Simulation summary

Al3Co4Ti2 (P-3m1) | r2SCAN+rVV10 | net magnetic moment μ 0.44 μB/atom
ordered Ta0.75Nb0.25 (Cmcm) | mBEEF | electronic density of states near the Fermi level (within about 0.2 eV) 1.349 states/eV per atom
PSc2Se (Pmmn) | HSE06 hybrid DFT | Debye temperature ΘD from the average sound velocity 476.8 K
Cr3Rh7 (C2/m) | DFT (PBEsol) (remark: not the ground state) | heat of formation -0.08 eV/atom
CV3 (Pmmn) | GFN1-xTB (tight binding) | structural energy difference relative to the Cmcm form -34.67 meV/atom
C4H4N8 (P21/c), at 6 GPa | PBEsol+D3(BJ) | CBM effective mass 1.29 m0
Hg2MgSTe2 (I-4m2), +0.5% (110) biaxial strain | HSE06 hybrid DFT | theoretical direct band gap 0.940 eV | strain energy per atom 0.194 meV/atom | average in-plane stress (tensile positive) 0.208 GPa
Co3Ni3Pd2 (Pmmm) | DFT (PBEsol) | net magnetic moment μ 1.02 μB/atom
Cd3LiPd18Ta2 (I4mm) | HSE06 hybrid DFT | electronic density of states near the Fermi level (within about 0.4 eV) 0.433 states/eV per atom
AcInOS2 (P4/nmm) | DFT (PBEsol) | hole eff. mass (directional harmonic avg.) 0.590 m0
HgSnZr2 (P4/mmm) | HSE06 hybrid DFT | electronic density of states near the Fermi level (within about 0.2 eV) 0.608 states/eV per atom | mean Fermi velocity ⟨vF⟩ 4.947 10⁵ m/s
Al3As5Ga4P2 (R3m) | PET-OMAD-S (machine-learned potential) | Voigt–Reuss–Hill shear modulus 38.35 GPa | E_Hill 97.09 GPa | second-order elastic constant C11 128.3 GPa | second-order elastic constant C12 43.71 GPa | second-order elastic constant C13 35.19 GPa | second-order elastic constant C33 137.2 GPa
AsInTeZn (R3m) | r2SCAN meta-GGA | heat of formation -0.47 eV/atom
H6MgPbSr (P3m1) | TM | theoretical energy band gap 1.72 eV
Al4Au2PdPtSr2 (Amm2) | HSE06 hybrid DFT | theoretical energy band gap 0.00 eV
SeSiZn (P3m1) | HSE06 hybrid DFT | lowest ω_opt(Γ) (< 0 if imaginary) 79.19 1/cm